Task: estimate the DFT-PBEsol result for In1 Ni1 Ti1 Zn1 [F-43m].
Answer: density of states within about 0.4 eV of the Fermi energy 0.555 states/eV per atom

Task: estimate the r2SCAN+rVV10 result for a substitutional tantalum impurity at the niobium site (Ta_Nb) (next to 12 Co and 4 Nb) in Co8 Nb3 Ti1 [P3m1] (substituted fraction x = 1/9) (remark: doubtful).
Answer: density of states within about 0.4 eV of the Fermi energy 1.211 states/eV per atom, spin polarization near the Fermi level -20.60 %, total spin magnetic moment of the cell 36.09 μB and maximum site-projected spin moment 1.777 μB

Q: What does DFT-PBEsol give for a (100) slab of Cl3 F1 Rb2 V1 [Immm] (film 4.2 angstroms in thickness) (remark: not the ground state)?
A: The γ_surf is 0.27 J/m^2.

Task: estimate the DFT-HSE06 result for NiAs-type TiSe [P63/mmc].
Answer: density of states within about 0.4 eV of the Fermi energy 0.405 states/eV per atom

Task: estimate the DFT-PBEsol result for MgCd2Se3 [C2].
Answer: volume per atom 24.3 Å^3/atom

Task: estimate the PET-OMat-S (machine-learned potential) result for Bi substituting for Ta in TaVN [P3m1] (1 in 9).
Answer: substitutional energy 4.17 eV

Q: What does DFT-PBEsol give for a (11-20) slab of C4 Si2 Ti1 W1 [P3m1] (film 6.3 angstroms in thickness)?
A: The γ_surf is 2.25 J/m^2.

Q: What does DFT-r2SCAN give for the neutral iron vacancy (V_Fe) (site 4 of 4) in Co5 Fe4 Ni7 [P2/m] (32-atom simulation cell)?
A: The average outward breathing displacement of the defect's nearest neighbours is -0.044 Å and the max. displacement of host atoms is 0.077 Å.

Q: What does DFT-r2SCAN give for a substitutional iron impurity at the cobalt site (Fe_Co) (12-fold site) in Co9 La2 Y1 [C2/m] (substituted fraction x = 1/27)?
A: The density of states within about 0.4 eV of the Fermi energy is 0.851 states/eV per atom, the spin polarization near the Fermi level is -47.43 %, the total spin magnetic moment of the cell is 36.87 μB and the maximum site-projected spin moment is 2.655 μB.

Q: What does PBEsol+D3(BJ) give for the neutral rubidium self-interstitial (Rb_i) in H3 Rb1 Si1 [P21/m] (30-atom cell, μi = μi(pure element)) (remark: doubtful: it includes the strain energy of another functional's geometry)?
A: The defect formation enthalpy ΔHf is 0.95 eV.

Task: estimate the r2SCAN+D3(BJ) result for Ca2BiSbSe4F2 [Imma].
Answer: volume per atom 22.9 Å^3/atom

Task: estimate the DFT-HSE06 result for a substitutional platinum impurity at the zinc site (Pt_Zn) in chalcopyrite ZnSiP2 [I-42d] (12.5% Pt-doped).
Answer: calculated widest band gap in the vicinity of the Fermi level 1.154 eV and calculated ε(lowest unoccupied) − ε(highest occupied) 0.000 eV
As measured, undoped ZnSiP2 (chalcopyrite, I-42d) has a band gap of 2.07 eV (298 K, pseudodirect, possibly indirect).

Q: What does rev-vdW-DF2 give for rhombohedral BaBiO3 [R-3]?
A: The calculated widest band gap in the vicinity of the Fermi level is 0.324 eV and the calculated ε(lowest unoccupied) − ε(highest occupied) is 0.324 eV.

Q: What does DFT-PBEsol give for a substitutional tellurium impurity at the phosphorus site (Te_P) in Hf1 P2 S6 [Fdd2] (substituted fraction x = 1/8)?
A: The calculated widest band gap in the vicinity of the Fermi level is 1.263 eV and the calculated ε(lowest unoccupied) − ε(highest occupied) is 0.275 eV.

Task: estimate the HISS+SOC result for a (100) slab of Cu1 Fr1 O1 [Cmcm] (film 12.2 angstroms in thickness).
Answer: calculated smallest direct gap 2.045 eV

Task: estimate the r2SCAN+SOC result for a (100) slab of Cu3 Pd1 [I4/mmm] (film 7.4 angstroms in thickness).
Answer: density of states within about 0.2 eV of the Fermi energy 0.329 states/eV per atom